Calculated properties

According to r2SCAN, Sc4RuIr2Sn (#166) has a CIELAB lightness L* of 72, a colour parameter a* of 6, a CIELAB yellow-blue coordinate b* of 4 and a CIELAB chroma C* of 8.

According to r²SCAN+U, Ac3Ni2MnO9 (#164) has a calculated Eg (insulating spin channel) of 3.18 eV.

According to r2SCAN, In2AlF6 (C2/m) has a mean atomic volume of 13.8 Å3/atom.

According to r2SCAN, Ba2LaAuO6 (#225) has an energy spacing of the two uppermost valence bands of 0.00 eV.

According to r²SCAN+rVV10, Rb2K3NaCl6 (#12) has a distance between the nearest sodium and chlorine atoms of 2.94 angstrom, a distance between the nearest potassium and chlorine atoms of 3.05 angstrom and a distance between the nearest rubidium and chlorine atoms of 3.20 angstrom.

At the r²SCAN+rVV10 level, Bi2SeI (#166) shows a distance between the nearest bismuth and selenium atoms of 2.86 angstrom, a nearest-neighbour Bi–Bi distance of 3.01 angstrom and a distance between the nearest bismuth and iodine atoms of 3.26 angstrom.

At the r²SCAN+rVV10 level, Rb2ScPuSe4 (#10) shows a depth of the opposite-spin VBM below the overall VBM of 1.24 eV and an absolute difference between majority- and minority-spin CBM energies of 0.42 eV.

According to r2SCAN, Y6NiS4 (#63) has a local magnetic moment on Ni of 0.07 μ_B.

According to r2SCAN, PdAg5Au4 (#123) has a mean atomic volume of 17.1 Å3/atom.

According to r²SCAN+rVV10 shifted to the HSE06 gap, C16H6S6 (#15) has a refractive index nb at 589 nm of 1.84, a refractive index at 589 nm for light polarized nearly perpendicular to the ab plane of 2.33 and a refractive index at 589 nm for light polarized at 4° to a of 3.92.

According to r2SCAN, Y2NbRu5B2 (P4/mbm) has a density of states at the Fermi level of 0.56 per eV per atom.

At the r2SCAN level, Zr2Ti3Ir (#166) shows a DOS at the Fermi level (SOC included) of 1.05 per eV per atom and a SOC-corrected cohesive energy of 5.73 eV/atom.

At the r2SCAN level, Sr2Cu3Ga4Ge (#115) shows a real part ε1 of the complex permittivity for 633 nm light of -10 and an optical dielectric constant (imaginary part, 633 nm) of 19.

According to r2SCAN, Cs2PtHgH6 (P-3m1) has a r2SCAN band gap before spin-orbit correction of 2.82 eV.

At the r²SCAN+rVV10 level, C9H9NO4 (#2) shows a bandgap pressure coefficient αP of -189 meV/GPa, a calculated volume deformation potential of the band gap aV of 2.18 eV, a calculated direct-gap volume deformation potential aV of 2.31 eV and a modulus of hydrostatic compression of 11.5 GPa.

At the r2SCAN level, Rb2KCdF6 (#14) shows an occupation n_2p per F atom of 5.7 and a DOS-weighted average of E − EF over occupied F 2p states of -1.57 eV.

At the r2SCAN level, Sr2CaPt7Al2 (R-3m) shows a mean interband ε″ (800–2500 nm) of 46.

At the r2SCAN level, ZnTeO4 (#30) shows an average Bader charge of Zn of 1.45 e, an average Bader charge of Te of 3.42 e and an average Bader charge of O of -1.22 e.

According to r2SCAN, ScHfRh (#129) has a bulk elastic modulus of 118 GPa.

At the r2SCAN level, Ba6Ag5Ge (#71) shows a reflectivity for light of wavelength 450 nm of 49 %, a reflectivity for light of wavelength 550 nm of 37 %, a reflectivity for light of wavelength 633 nm of 34 % and a reflectivity for light of wavelength 650 nm of 36 %.

At the r2SCAN level, Cs7NaSi8 (#205) shows an occupation n_5p per Cs atom of 5.9, a centre of gravity of the occupied Cs 5p states with respect to the top of the valence band of -9.33 eV, an occupation n_3p per Si atom of 3.1 and a centre of gravity of the occupied Si 3p states with respect to the top of the valence band of -1.36 eV.

At the r2SCAN level, NiIr3Si2 (P-4m2) shows a real part ε1 of the complex permittivity for 633 nm light of -9.7 and an optical dielectric constant (imaginary part, 633 nm) of 13.

At the r2SCAN level, TaWB3 (#63) shows a reflectivity for light of wavelength 450 nm of 59 %, a reflectivity for light of wavelength 550 nm of 68 %, a reflectivity for light of wavelength 633 nm of 69 % and a reflectivity for light of wavelength 650 nm of 69 %.

At the r²SCAN+rVV10 shifted to the HSE06 gap level, Tl2YInBr6 (#146) shows a direct optical absorption onset E_onset at 1 μm⁻¹ of 3.55 eV, a calculated E_onset − Eg of 0.18 eV, a direct optical absorption onset E_onset at 10 μm⁻¹ of 3.77 eV, an α_direct at λ = 589 nm of 0.00 per μm and an ideal solar cell efficiency for a 0.5 μm thick absorber with direct absorption only of 1.2 %.